DFT results

| Formula | Space group | Method | Remark | Magnetic moment [μB/atom] |
|---|---|---|---|---|
| TlCu2Se3 | C2/m | DFT-HSE06 | - | 0.0 |
| caesium tetrabromozincate | Pnma, No. 62 | DFT-r2SCAN | - | 0.0 |
| cerium telluride Ce3Te4 | I-43d, No. 220 | DFT-r2SCAN | the magnetic order is undecided | 0.6 |
| neodymium rhodium boride NdRh3B2 | P6/mmm, No. 191 | DFT-r2SCAN | 4f moments left out | 0.0 |
| zircon thorium orthogermanate | - | r2SCAN+rVV10 | - | 0.0 |
| Gd(CN2)Cl | P21/m | DFT-r2SCAN | - | 0.0 |
| Ho4Sb3Te | Pmmm, No. 47 | r2SCAN+rVV10 | 4f moments left out | 0.0 |
| Cu8Fe2O21P4 | C2/m, No. 12 | r2SCAN+U | - | 0.0 |
| C3O2Zr6 | C2/m, No. 12 | DFT-r2SCAN | - | 0.0 |
| calcium tin fluoride CaSnF6 | Fm-3m, No. 225 | DFT-r2SCAN | - | 0.0 |
| Al2SeSi | I-42d, No. 122 | HSE06+D3 | - | 0.0 |
| Sc3ZrCu2 intermetallic | P4/mmm, No. 123 | DFT-r2SCAN | the magnetic order is undecided | 0.0 |
| Sc2Ni2In intermetallic | P4/mbm, No. 127 | r2SCAN+rVV10 | - | 0.0 |
| gold bromide AuBr2 | C2/m, No. 12 | r2SCAN+rVV10 | - | 0.0 |
| SrRu2Zn2B | P4/mmm | DFT-r2SCAN | the magnetic order is undecided | 0.1 |
| Ga2MgN4Si | I-42m, No. 121 | r2SCAN+rVV10 | - | 0.0 |